Calculated properties

compound; space group; functional; result
YRh2In5; Immm; r2SCAN; "avg. Bader charge (Y) 1.75 e; avg. Bader charge (Rh) -1.23 e; avg. Bader charge (In) 0.14 e"
tetragonal RhZr4; I4/m; r2SCAN; "average QTAIM atomic volume of Zr 19.7 Å³; average QTAIM atomic volume of Rh 25.1 Å³"
NaLiHfCl6; P-31c; r²SCAN+rVV10 shifted to the HSE06 gap; "real part of the refractive index at 589 nm with the electric field perpendicular to c 1.82; refractive index for 589 nm light polarised parallel to the c-axis 1.81"
YCuTeS; R-3m; r²SCAN shifted to the HSE06 gap; "zero-frequency electronic refractive index 2.90; electronic part of the relative permittivity (εel) 8.43; n(589 nm) 3.35; long-wavelength birefringence 0.017; birefringence value (Δn) at λ = 589 nm 0.105; threshold energy for direct absorption of 1 per micrometer 2.35 eV"
monoclinic PRbS4Sn; P2_1/m; HSE06; "computed minimum vertical gap between the valence and conduction bands 2.45 eV; computed E_gap with SO coupling 2.40 eV; computed SOC-corrected minimum direct gap 2.42 eV"
monoclinic IrS6Ta2; C2/m; r²SCAN+rVV10; formation energy -1.0 eV atom⁻¹
tetragonal Ca2Pd5ScZn2; P4/mbm; r2SCAN; "lightness (L*) 79; CIELAB a* -3; CIELAB b* 6; CIELAB chroma 6"
tetragonal Al8Cu4Zr; I4/mmm; r2SCAN; "wavelength of the dip in reflectivity 450 nm; R_min at the reflectivity dip 59 %"
orthorhombic AtBaO2Sb; Cmcm; r2SCAN; r2SCAN band gap without spin-orbit coupling 2.88 eV
La2RhPd; C2/m; r2SCAN; "avg. Bader charge (La) 1.34 e; avg. Bader charge (Rh) -1.43 e; avg. Bader charge (Pd) -1.24 e"
Sc2PtCu2; Immm; r2SCAN; "DOS at the Fermi level (SOC included) 0.51 per eV per atom; E_coh with spin-orbit coupling 4.79 eV atom⁻¹"
rhombohedral I6Na2PuTl; R3; r²SCAN+rVV10; local magnetic moment on Pu 4.93 μ_B